{"formula": "Ta4W5", "sg": "P-3m1", "xc": "PET-OMAD-S (machine-learned potential)", "remark": "without LO-TO splitting", "highest zone-center phonon [cm-1]": 194}
{"formula": "Ta5NbC3", "sg": "P31m", "xc": "PBEsol", "remark": "without LO-TO splitting", "highest zone-center phonon [cm-1]": 683}
{"formula": "Ag12Al5In", "sg": "P-62m", "xc": "MACE-MPA-0 (machine-learned potential)", "remark": "without LO-TO splitting", "highest zone-center phonon [cm-1]": 242}
{"formula": "Li4Au3Sb", "sg": "I4/mmm", "xc": "r2SCAN", "remark": "without LO-TO splitting", "highest zone-center phonon [cm-1]": 372}
{"formula": "Ta2Re", "sg": "I4/mmm", "xc": "HSE06", "remark": "without LO-TO splitting", "highest zone-center phonon [cm-1]": 221}
{"formula": "Mn2RhN", "sg": "P-6m2", "xc": "SevenNet-0 (machine-learned potential)", "remark": "without LO-TO splitting", "highest zone-center phonon [cm-1]": 591}
{"formula": "C26H10N4", "sg": "P-1", "case": "P = 8 GPa", "xc": "r2SCAN+D3(BJ)", "remark": "without LO-TO splitting", "highest zone-center phonon [cm-1]": 3281}
{"formula": "HfMgTi2Sb2", "sg": "I4mm", "xc": "PBEsol", "remark": "without LO-TO splitting", "highest zone-center phonon [cm-1]": 259}
{"formula": "MgCd2Zn3Te6", "sg": "Pmm2", "xc": "PET-OMat-S (machine-learned potential)", "remark": "without LO-TO splitting", "highest zone-center phonon [cm-1]": 276}
{"formula": "Pd3Se2", "sg": "Cmcm", "xc": "PET-OMat-S (machine-learned potential)", "remark": "without LO-TO splitting", "highest zone-center phonon [cm-1]": 184}
{"formula": "Ge7Si", "sg": "P-4m2", "case": "uniaxial strain ∥ [100]: -1%", "xc": "r2SCAN", "remark": "without LO-TO splitting", "highest zone-center phonon [cm-1]": 403}
{"formula": "Y9In3O2", "sg": "P-3m1", "xc": "MACE-MPA-0 (machine-learned potential)", "remark": "without LO-TO splitting", "highest zone-center phonon [cm-1]": 292}
{"formula": "CdHg5S2Te4", "sg": "P3m1", "xc": "r2SCAN", "remark": "without LO-TO splitting", "highest zone-center phonon [cm-1]": 258}
{"formula": "NbIr4Al", "sg": "F-43m", "xc": "PBEsol", "remark": "without LO-TO splitting", "highest zone-center phonon [cm-1]": 297}
{"formula": "Y5ScIn2O2", "sg": "Amm2", "xc": "MACE-MPA-0 (machine-learned potential)", "remark": "without LO-TO splitting", "highest zone-center phonon [cm-1]": 261}
{"formula": "Ca3In3Si2TaO14", "sg": "P321", "xc": "MACE-MPA-0 (machine-learned potential)", "remark": "without LO-TO splitting", "highest zone-center phonon [cm-1]": 917}